Within HSE06 hybrid DFT, Be2 Mg1 S5 Zn2 (R3m) ((10-10) in-plane biaxial strain of -1%) is found to have a theoretical smallest direct gap of 4.057 eV, an energy relative to the unstrained cell of 2.057 meV/atom and a mean in-plane stress, positive in tension of -1.470 GPa. Ag$_2$SiO$_3$ (silver metasilicate) (P2$_1$2$_1$2$_1$) (uniaxial strain ∥ [010]: -1.6%) was studied in DFT (PBEsol), where its theoretical smallest direct gap equals 0.562 eV.